[r2SCAN] CuBiP₂Se₆ monolayer with the CuInP₂S₆ prototype structure, antipolar, every other row of unit cells flipped, at the polar lattice constant (remark: not checked against measurements): total energy minus that of the polar form = 10.2 meV per 10-atom cell
[r2SCAN+rVV10] CuGaP₂Se₆ monolayer with the CuInP₂S₆ prototype structure, lowest-energy structure from a 2×1 supercell search, polar-phase lattice, space group P21 (remark: not checked against measurements; only roughly relaxed, and may have returned to the polar or another known form): total energy minus that of the polar form = -44 meV per 10-atom cell, magnitude of ΔV across it = 0.00 V, separation of the two outermost atomic planes = 3.72 Å